First-principles data

## the reaction SiCl3F* → SiCl3* + F* on Si-terminated tetragonal MoSi2(112)
r2SCAN+rVV10//rev-vdW-DF2 results
remark: the same calculation in rev-vdW-DF2 missed its lab check
activation barrier from the adsorbed reactant: 1.20 eV
energy of the transition state relative to the gas-phase reactant: 0.80 eV

## cubic perovskite SrNbO$_3$ (Pm-3m, No. 221), geometry optimized at the r²SCAN level
r2SCAN + SOC results
product ρλ of resistivity and mean free path (constant mean free path): 14.9 ×10⁻¹⁶ Ω m²

## PdAl (P213), (201) surface, outer planes as cut: Al/Al/Al/Al at depths of 0.0/0.3/0.7/1.0 Å
rev-vdW-DF2 results
remark: not checked against measurements
surface energy (at mid-range chemical potentials): 1.86 J/m2
surface energy (Al-poor limit): 2.13 J/m2
surface energy (Al-rich limit): 1.59 J/m2

## MoO$_2$I$_2$* + Zn* → MoO$_2$I* + ZnI* step on the (110) surface of Mo
optB88-vdW//rev-vdW-DF2 results
remark: the same calculation in rev-vdW-DF2 missed its lab check; the barrier may be too low, as DFT didn't follow the whole path
activation barrier from the separately adsorbed reactants: 1.03 eV

## reaction Ti(N(CH3)2)2(NH3)Cl2* → Ti(N(CH3)2)2(HCl)(NH2)Cl* on N/Ti-terminated TiN(100)
harmonic transition-state theory on r2SCAN+rVV10//rev-vdW-DF2 results
remark: the same calculation in rev-vdW-DF2 missed its lab check on barriers; probably too high; no saddle, and the path may rise further
log10 of the forward rate constant in s⁻¹ (200 °C): -17.2
log10 of the forward rate constant in s⁻¹ (300 °C): -11.6
log10 of the forward rate constant in s⁻¹ (400 °C): -7.7
log10 of the backward rate constant in s⁻¹ (300 °C): 0.3

## InGaZnO4 (P2/m), vacancy of Zn next to interstitial H, Ga and Zn ordered in rows, charge 0, spin 1/2, about C1 symmetry, nucleus: O with 2 Ga at 1.86 to 2.11 Å and 2 Zn at 2.03 Å, 2.69 Å from the atom with the most spin
HSE06 results
remark: this charge is never the stable one
net p spin on the atom (in its PAW sphere): 0.032 electrons

## aqueous-phase reaction between CH$_3$C(O)OOH and SiH(OH)(GeH$_3$)(SiH$_3$) forming CH$_3$COOH and Si(OH)$_2$(GeH$_3$)(SiH$_3$), 1 M in pure H2O, no dissociation, no explicit solvent waters
ωB97M-V/SMD//B3LYP-D4 results
remark: checked against only a few measurements
Gibbs energy of reaction at 25 °C: -436.4 kJ/mol
electronic energy of reaction: -444.1 kJ/mol

## gas-phase reaction Te(NHtBu)2 → Te(NHtBu) + NHtBu
PBE0-D3(BJ) results
remark: not checked against measurements
bond dissociation enthalpy at 298 K: 198.6 kJ/mol
reaction entropy at 298 K and 1 bar: 212 J/(mol K)